Compound, Symmetry, System, Method, Computed largest Eg near the Fermi energy [eV], Computed E_LUMO − E_HOMO [eV], measured
thortveitite-type In2Ge2O7, "C2/m, no. 12", -, GGA-PBEsol, 2.057, 2.057, band gap = 4.43 eV
Ga3AlN2P2, Cm, "C substituting for N (next to 4 Ga), 1 in 8", r²SCAN, 0.628, 0.000, -